- SnO, two-dimensional (2D) nanosheet: WC VBM depth below vacuum 5.40 eV
- PtSSe, two-dimensional (2D) nanosheet: GGA-PBEsol (remark: doubtful) VBM depth below vacuum 6.33 eV